Calculated properties

[HSE06@PBE] Bi1 F6 K2 Na1 (P4/mmm), under an applied pressure of 1.5 GPa: calculated direct band gap = 4.436 eV
[GGA-PBE] In2 N1 P1 Sr4 (Amm2), uniaxial [100] strain of +2%: V/N = 30.8 Å^3/atom
[bond-order (force field)] zinc-blende CdSe, uniaxial [001] strain of +3%: lowest optical-branch frequency at the BZ center (negative for an imaginary mode) = 223.3 1/cm
[GGA-PBEsol] K2AgF3 (P-3m1) (remark: doubtful): direction-averaged hole mass m_h (harmonic mean) = 8.486 m0
[LAK] Au1 Ni1 Pd1 Sn1 (P3m1) (remark: doubtful): D(E) averaged from about 0.2 eV below to about 0.2 eV above E_F = 0.490 states/eV per atom
[LDA] MnC2N2S2, sheet: largest local spin magnetic moment μ_spin = 1.001 Bohr magnetons
[PBE0@PBE] Ge2 Mg1 N4 Sn1 (Cm): calculated band gap = 2.25 eV
[LDA] O6 Pb2 Ti1 Zr1 (P4mm), -0.5% (001) biaxial strain: V/N = 13.0 Å^3/atom